Computed values

transition-state theory on r²SCAN+rVV10 predicts that the reaction W(CO)6 → W(CO)5* + CO* on bare W(110) surface (supercell area 1.13 nm², p_gas = 10 Pa) (remark: this method missed its lab check on sticking probabilities; a lower path may exist; other bonds change too) has a decadic logarithm of the reverse reaction rate constant, k in s⁻¹, at 250 °C of 5.2 and a log10 γ (γ = reaction probability per collision) at 250 °C of 0.0.
transition-state theory on optB88-vdW//r²SCAN+rVV10 gives the reaction RuCp2 → C10H9Ru* + H* (by C-H scission, on the surface's metal atoms; RuCp2 = bis(cyclopentadienyl)ruthenium) on clean TiN(100) (supercell area 1.16 nm², p_gas = 10 Pa) (remark: r2SCAN+rVV10 missed its lab check on sticking probabilities; a structure isn't fully relaxed) a decadic logarithm of the reverse reaction rate constant, k in s⁻¹, at 250 °C of 11.5.
transition-state theory on optB88-vdW//r²SCAN+rVV10 predicts that the reaction Si(OH)(OtBu)3 → Si(OH)(OtBu)2* + OtBu* (Si(OH)(OtBu)3 = tris(tert-butoxy)(hydroxy)silane) on bare Mo(110) surface (supercell area 1.12 nm², p_gas = 10 Pa) (remark: r2SCAN+rVV10 missed its lab check on sticking probabilities; crowded by its periodic images; with estimated vibrations) has a decadic logarithm of the reverse reaction rate constant, k in s⁻¹, at 250 °C of -1.4 and a log10 γ (γ = reaction probability per collision) at 250 °C of 0.0.
transition-state theory on rev-vdW-DF2//r²SCAN+rVV10 gives the reaction [C2H3O2]* + MoCl5 → Cl* + [C2H3O2]MoCl4* at a full inhibitor layer of acetic acid (bound by AcOH → C2H3O2* + ½ H2; 7.6 per nm²), less one molecule per cell, on bare Ru(0001) surface (supercell area 1.57 nm², p_gas = 10 Pa) (remark: not checked against measurements; from a constrained structure, not a true saddle; the top may be a constrained point on the way into the layer; with estimated vibrations) a decadic logarithm of the reverse reaction rate constant, k in s⁻¹, at 400 °C of 2.5.